Calculated properties

Within r²SCAN, NiAg3 (space group P-6m2, #187) (remark: doubtful) is found to have a magnetization M of 0.10 μB/atom. AgCNi3 (space group Pm-3m, #221) (keeping the MgCNi3 lattice) was studied in GGA-PBE, where its magnetization M equals 0.00 μB/atom. RuRhAgCu (space group F-43m) (on the lattice of RuRhAgAl) was studied in DFT-LDA, where its magnetization M equals 0.00 μB/atom. TiAgNiAl (space group P4mm) was studied in GGA-PBE (remark: doubtful), where its magnetization M equals 0.19 μB/atom. VH2 (space group Fm-3m) (on the lattice of NbH2) was studied in PW91, where its magnetization M equals 0.00 μB/atom. Within r²SCAN, MoIrCo2 (space group P4/mmm) (on the lattice of TaIrCo2) is found to have a magnetization M of 0.38 μB/atom. Within GGA-PBEsol, half-Heusler VFeSb (keeping the NbFeSb lattice) is found to have a magnetization M of 0.00 μB/atom. Within GGA-PBEsol, CaNiF3 (space group Pm-3m, #221) is found to have a magnetization M of 0.25 μB/atom. NiCu2Ag (space group P4/mmm, #123) (keeping the NiCu2Zn lattice) was studied in DFT-LDA, where its magnetization M equals 0.00 μB/atom. Ru3Al (space group Fm-3m, #225) was studied in vdW-DF-C09, where its magnetization M equals 0.30 μB/atom. Co3NiAl4 (space group Im-3m, #229) was studied in GGA-PBEsol, where its magnetization M equals 0.09 μB/atom. Ag2CuRu (space group P3m1, #156) (keeping the Ag2CuAl lattice) was studied in DFT-LDA (remark: doubtful), where its magnetization M equals 0.00 μB/atom. NiCl (space group Fm-3m) was studied in GGA-PBEsol, where its magnetization M equals 0.49 μB/atom. CoNiAl2 (space group P4/mmm, #123) was studied in GGA-PBEsol, where its magnetization M equals 0.06 μB/atom. Within GGA-PBEsol, NiAgRh2 (space group I4/mmm, #139) is found to have a magnetization M of 0.34 μB/atom. Within DFT-LDA, ScNiSb (space group F-43m, #216) (keeping the LuNiSb lattice) is found to have a magnetization M of 0.00 μB/atom.